Computed values

Formula & Functional & Remark & Result \\
\hline
Ge(001) contacted by Nb2AlC & r²SCAN & - & interfacial energy 0.76 J/m2 \\
film of Fe(110) on tungsten carbide-type MoC(10−11) & r2SCAN+rVV10 & - & ideal work of separation (W_sep) 4.33 J/m2; min(W_sep, 2γ_metal) 4.33 J/m2; equilibrium contact angle 58 deg; interface distance d_int 2.02 Å \\
film of Ir(111) on SiO2(0001) (quartz type) & r2SCAN+rVV10 with HSE06 band edges & - & Schottky barrier to the conduction band 3.43 eV \\
AlGaAs (Al fraction 0.875)/GaAs on a (001) Al0.875Ga0.125As substrate & HSE06 with spin–orbit coupling & - & conduction-band edge of GaAs above that of Al0.875Ga0.125As -0.186 eV; valence-band edge of Al0.875Ga0.125As above that of GaAs -0.525 eV; theoretical band gap E_g of Al0.875Ga0.125As 1.985 eV; theoretical band gap E_g of GaAs 1.274 eV \\
Zr3La/amorphous HfO2 & r²SCAN & a learned potential made the glass; this method failed a lab check: effective work function on HfO₂ & Φ_m,eff 3.275 eV \\
Imma MgB7(010) on Pm-3m Ca3SnO(110) & r2SCAN+rVV10 with HSE06 band edges & - & valence-band edge of MgB7 above that of Ca3SnO -1.51 eV; conduction-band edge of MgB7 above that of Ca3SnO 0.40 eV \\
β-Ga2O3(001) contacted by Rh & r2SCAN with HSE06 band edges & this method failed its lab check & Schottky barrier to the conduction band 1.20 eV; Schottky barrier to the valence band 2.99 eV \\
amorphous Tb0.8Ge0.2O1.16N0.29/4H-SiC interface & dielectric-dependent PBE0 & a learned potential made the glass; 4f levels left out & theoretical E_g of the dielectric 4.134 eV \\
In0.1875Ga0.8125P/GaP on Al0.4375Ga0.5625P(001) & HSE06 with spin–orbit coupling & - & conduction-band edge of GaP above that of In0.1875Ga0.8125P 0.018 eV; valence-band edge of In0.1875Ga0.8125P above that of GaP 0.072 eV; theoretical band gap E_g of In0.1875Ga0.8125P 2.097 eV; theoretical band gap E_g of GaP 2.187 eV \\
TaN(11-20) [P-6m2] on V2AlC(0001) & r2SCAN+rVV10 & - & separation work 4.90 J/m2; shortest nearest-neighbor distance across the interface 2.10 Å; work function of TaN minus that of V2AlC -0.28 eV \\
P4/mbm Mo3B2(100) on R-3m Bi4Se3(0001) & r2SCAN+rVV10 & - & separation work 2.50 J/m2; shortest nearest-neighbor distance across the interface 2.15 Å; work function of Mo3B2 minus that of Bi4Se3 -1.11 eV \\
F-43m CdS(100) on I-42d MgSiAs2(001), fit 2 & r2SCAN+rVV10 with dielectric-dependent hybrid r2SCAN band edges & not checked against measurements & valence-band edge of CdS above that of MgSiAs2 -1.07 eV; conduction-band edge of CdS above that of MgSiAs2 -0.44 eV \\
Tl in Pt at 750 K & r²SCAN & - & solute segregation energy at the strongest trapping site -0.855 eV; volume misfit of the solute atom 5.620 Å^3 \\
Au(111)/CuAlSe2(103) & r2SCAN+rVV10 with HSE06 band edges & this method failed a lab check: a barrier's change between two metals on one substrate & Schottky barrier to the conduction band 1.40 eV; Schottky barrier to the valence band 0.91 eV \\
Fm-3m TiN(100) on P-3m1 CaCd2Sb2(10-11) & r2SCAN+rVV10 & this method failed a lab check: work of separation & separation work 0.65 J/m2 \\
In0.5Ga0.5As0.875Sb0.125/In0.125Al0.875Sb on GaP0.0625Sb0.9375(001) & HSE06 with spin–orbit coupling & - & conduction-band edge of In0.125Al0.875Sb above that of In0.5Ga0.5As0.875Sb0.125 1.209 eV; valence-band edge of In0.5Ga0.5As0.875Sb0.125 above that of In0.125Al0.875Sb -0.094 eV; theoretical band gap E_g of In0.5Ga0.5As0.875Sb0.125 0.171 eV; theoretical band gap E_g of In0.125Al0.875Sb 1.286 eV \\